DFT results

* Th2GeSe (space group I41/amd): r2SCAN+rVV10 magnetic moment 0.00 μB/atom
* hexagonal ZnNb4C2 (space group P6_3/mmc): r²SCAN magnetic moment 0.00 μB/atom
* cubic Nb4Sc4Ba7KO24 (space group P-43m): r²SCAN magnetic moment 0.00 μB/atom
* cubic Pd4Na3Ge4 (space group I-43m): r²SCAN magnetic moment 0.00 μB/atom
* CaMgHf2N4 (space group R-3m): r²SCAN magnetic moment 0.00 μB/atom
* triclinic Zr6Ba2N9 (space group P-1): r²SCAN magnetic moment 0.00 μB/atom
* monoclinic AlGaSe3 (space group C2/m): rev-vdW-DF2 magnetic moment 0.00 μB/atom
* TaIrPd4Pb2 (space group I4/mmm): r²SCAN magnetic moment 0.00 μB/atom